Simulation summary

## oxygen vacancy near the a-Al2O3/a-InGaZn4O7 interface, d = 0.2 Å from interface 1 into a-Al2O3, first shell 1 Al / 1 Ga / 2 Zn
HSE06 hybrid DFT results
remark: one site in one model; shallow levels aren't counted; a nearby site is lower; a lower state of another sort isn't counted; a lower structure may be missing
stable charge state across the a-InGaZn4O7 band gap: 2 e

## an O vacancy with added F near the interface of amorphous HfO2 on amorphous InGaZn4O7, 1.8 Å into the amorphous HfO2 from interface 1
HSE06 hybrid DFT results
remark: one site in one model; shallow levels aren't counted
stable charge state across the a-InGaZn4O7 band gap: 1 e